Simulation summary

compound & space group & system & functional & remark & result \\
\hline
NdTa$_{3}$O$_{9}$ & P2$_{1}$/m, #11 & - & r²SCAN & 4f levels left out & calculated direct gap E$_{g}$^dir 3.95 eV; calculated E$_{g}$^SOC 3.72 eV; calculated SOC-corrected minimum direct gap 3.88 eV \\
chalcopyrite CdGeAs$_{2}$ & - & - & HSE06 with spin–orbit coupling & - & thermopower S (undoped, T = 300 K) -569 μV K⁻¹; thermopower S (undoped, T = 600 K) -325 μV K⁻¹; thermopower S (undoped, T = 900 K) -220 μV K⁻¹ \\
AlWO$_{4}$ & Cmmm, #65 & T = 300 K & r2SCAN+U & - & κ$_{lat}$ 21 W m⁻¹ K⁻¹; lattice thermal conductivity κ$_{pure}$ of isotopically pure material 21 W m⁻¹ K⁻¹; lattice thermal conductivity at a grain size of 100 nm 12 W m⁻¹ K⁻¹; thermal diffusivity due to phonons 7.3 mm²/s; volumetric specific heat at constant volume 2.88 MJ/(m³ K); anharmonic linewidth/frequency (heat-capacity-weighted, %) 2.6 \\
Sr$_{3}$CaHf$_{4}$O$_{12}$ & Pm, #6 & - & r²SCAN & signs depend on the cell's orientation & r$_{11}$ -1.00 pm/V; r$_{62}$ 0.65 pm/V; r$_{42}$ -0.58 pm/V; r$_{31}$ 0.33 pm/V; r$_{53}$ 0.32 pm/V; r$_{13}$ -0.28 pm/V \\
RbDy(SO$_{4}$)$_{2}$ & Pnna, #52 & - & r²SCAN & - & phonon cutoff frequency 1225 cm^-1; ω$_{LO}$,max at Γ 1225 cm^-1; average phonon frequency ⟨ω⟩ 477 cm^-1; Debye temperature θ$_{D}$ from the average phonon frequency 915 K; maximum phonon gap 322 cm^-1; zero-point vibrational energy (ZPVE) 88.7 meV per atom \\
CaIrO$_{4}$ & P2$_{1}$, #4 & - & r²SCAN & - & 1D u$_{rms}$(Ca) at 298 K 0.095 Å; 1D u$_{rms}$(Ir) at 298 K 0.057 Å; 1D u$_{rms}$(O) at 298 K 0.085 Å \\
Sr$_{2}$GaAlS$_{5}$ & Cmc2$_{1}$, #36 & - & r²SCAN & - & highest longitudinal piezoelectric constant e 0.48 C m⁻²; longitudinal piezoelectric d constant maximised over direction 6.4 pC/N; highest piezoelectric d constant for shear deformation 8.9 pC/N; absolute value of the hydrostatic piezoelectric charge coefficient 6.7 pC/N; maximum longitudinal piezoelectric voltage coefficient g$_{33}$* 54.1 mV m/N; maximum k_t² 2.2 % \\
Sr$_{3}$Ge$_{2}$N$_{2}$ & P2$_{1}$/m, #11 & - & r2SCAN with spin–orbit coupling & The undoped crystal's own electrons and holes change the coefficient by 10 μV/K or more up to 10²¹ per cm³ at 300 K, up to 10²¹ at 600 K and up to 10²¹ at 900 K, and the second set's often at heavier doping and lower temperature too. Those values, of which some even have their sign reversed, hang on the overlap, and on giving electrons and holes the same relaxation time. r2SCAN can close a real gap. HSE06 gives these bands no gap & undoped conductivity σ divided by scattering time τ at 300 K 110 ×10¹⁸ per Ω m s; undoped conductivity σ divided by scattering time τ at 600 K 110 ×10¹⁸ per Ω m s; undoped conductivity σ divided by scattering time τ at 900 K 110 ×10¹⁸ per Ω m s \\